Calculated properties

| Compound | Space group | System | Method | ⟨d(Li–O)⟩ over 2 O neighbors of the defect Li [Å] | O-O bond distance at the defect site [Å] |
|---|---|---|---|---|---|
| monoclinic HfO2 | P21/c | Li on Hf's site, charge -1, C1 symmetry | RPBE at r2SCAN's lattice | 1.972 | 1.493 |